According to DEVSIM and ngspice, from AMSET on HSE06's bands, PbSe4 (P2_12_12_1, orthorhombic) (level: amset-hse06, length: 12, thickness: 3, oxide: 0.7, gates: 2, supply: 0.6, off: -8) has a RO delay per stage of 5.1 ps and a single-stage energy per cycle E_cycle in the ring oscillator of 2.51 fJ.